Calculated properties

| crystal | space group | method | bulk modulus [GPa] |
|---|---|---|---|
| trigonal Li2FeP2Te6 | P312, #149 | PET-OMat-S (machine-learned potential) | 23 |